DFT results

formula	space group	theory	Br-site bond distance averaged over the first neighbor shell [angstrom]
AlSBr	C2/m, #12	r²SCAN+D3(BJ)	2.247
SrSnHgO₂Br₂	Cm, #8	r2SCAN	3.247